First-principles data

v2-sregTM run on In5CP2N2 in C2/m finished: reflectivity R(λ = 589 nm) = 34.40 %, RI at 589 nm = 3.483, absorption index k at 589 nm = 1.068, RI at 193 nm = 1.378, absorption index k at 193 nm = 1.856
DFT (r2SCAN) run on Ni6AuCu2Sn3 in I4/mmm, neutral H interstitial, 24-atom cell finished: maximum host-atom displacement = 0.215 Å
DFT (LDA) run on Ta2CN in P-6m2, (11-20) facet, 6.0 Å thick film (remark: doubtful: it includes the strain energy of another functional's geometry) finished: surface energy σ = 3.36 J m-2
DFT-PBEsol run on Ag2MgTeSe4 in Imma, (110) facet, 5.6 Å thick film finished: surface energy σ = 0.26 J m-2
hybrid DFT (HSE06) run on AgBa2O6I in R-3, tellurium-for-iodine substitution, 1 out of 4 (remark: doubtful) finished: total spin magnetic moment of the cell = 0.250 μ_B, largest on-site spin moment = 0.048 μ_B
DFT-PBEsol run on Ir3Co4 in R3m finished: N(E) within ~0.2 eV of EF = 1.209 states/eV per atom, degree of spin polarisation around EF = -25.55 %, largest on-site spin moment = 1.771 μ_B
OFR2 run on NbTa3N4O4 in C2 finished: volume per atom = 13.1 A^3/atom
DFT-PBEsol run on Mn6NbTa3Ti2 in I4mm finished: N(E) within ~0.4 eV of EF = 0.677 states/eV per atom, degree of spin polarisation around EF = -8.57 %, ΔH_mix relative to TiNb2Mn3 (P4/mmm) and TiTa2Mn3 (P4/mmm) = 0.239 meV atom⁻¹
DFT-PBEsol run on ZnGeO3 in Pnma, gallium-for-germanium substitution, 1 out of 8 (remark: doubtful: the moment doesn't fit the electron count, so bands are partly filled on this k-mesh) finished: total spin magnetic moment of the cell = 0.786 μ_B, largest on-site spin moment = 0.046 μ_B
DFT (r2SCAN) run on Pt3Sr in C2/m, silver-for-platinum substitution (site 2 of 3), 1 out of 27 finished: lattice constant a = 9.497 Å, lattice constant b = 5.484 Å, lattice parameter c = 9.457 Å, mean distance between the dopant and its 6 nearest neighbours = 2.773 Å, change in cell volume per atom = 0.357 %
DFT-PBEsol run on CoCu in R-3m finished: net magnetic moment μ = 0.78 μ_B/atom
hybrid DFT (HSE06) run on ScIn2N3 in Immm, (010) surface, 4.6 Å film finished: electron affinity (EA) = 3.09 eV
DFT-PBEsol run on Sr2MoAlO6 in Fm-3m, neutral Sr vacancy, 40-atom cell, from the pure elements finished: formation energy = 4.10 eV
MACE-MPA-0 (machine-learned potential) run on InCuAg4 in P3m1 finished: E_form = 0.08 eV/atom
GLLB-SC run on Ga6Se5S in Cm finished: hole effective mass (harmonic mean over directions) = 0.368 mₑ
DFT-PBEsol run on NiIr2 in I4/mmm, (110) facet, 9.5 Å thick film finished: surface energy σ = 3.06 J m-2
AM05 run on AlZnCuSc in F-43m finished: N(E) within ~0.4 eV of EF = 0.296 states/eV per atom
DFT-PBEsol run on Nb14WRh in Cmmm, neutral Nb vacancy (site 4 of 6), 32-atom cell finished: N(E) within ~0.4 eV of EF = 1.107 states/eV per atom
DFT (r2SCAN) run on PtLa6Se3S2 in P-1, neutral platinum-on-sulfur antisite defect, supercell of 36 atoms finished: average outward movement of the atoms coordinating the defect site = 0.002 Å, maximum host-atom displacement = 0.045 Å
DFT (r2SCAN) run on SnPd2Ca, thin (001)-oriented layer, ≈11-Å-thick layer with the outermost Ca substituted by Mg, indices in the ordered crystal's lattice basis finished: WF = 3.98 eV
hybrid DFT (HSE06) run on NbTi2Mg in P4/mmm, (110) facet, 7.0 Å thick film (remark: doubtful: it includes the strain energy of another functional's geometry) finished: surface energy σ = 1.85 J m-2
DFT (r2SCAN) run on CrNb2Ta2N5 in I4mm, (110) facet, 6.5 Å thick film (remark: not the ground state; doubtful) finished: N(E) within ~0.2 eV of EF = 0.365 states/eV per atom
hybrid DFT (HSE06) run on LiCd2GaTe4 in I-42m finished: volume per atom = 32.7 A^3/atom
DFT-PBEsol run on NaAlI4 in I-4 finished: second-order elastic constant C33 = 5.74 GPa, second-order elastic constant C44 = 0.95 GPa, Poisson's ratio νH in the Hill approximation = 0.419, longitudinal acoustic velocity (polycrystalline average) = 1.271 km s⁻¹, aggregate shear-wave velocity VS = 0.475 km s⁻¹, Debye temperature from elastic constants = 45.06 K